Compound & System & Functional & Distance from the Cl atom to its nearest neighbour, Pb (charge -1) [Å] \\
\hline
galena (lead(II) sulfide) & $\mathrm{Cl_{i}}$ & DD-RSH-CAM & 2.78 \\